Formula, Symmetry, System, Functional, Remark, Electron band mass [mₑ]
C₂N₄O₄Se₃, "C2/c, no. 15", -, rVV10, doubtful, 1.91
KYS₂, "R-3m, no. 166", in the KLaS₂ lattice, DFT (r2SCAN), -, 0.71
Sb₄TeSe₃Br₄, "P3m1, no. 156", -, HSE06+D3, -, 0.28
Mg4CdHgTe6, P1, -, DFT-PBEsol, -, 0.14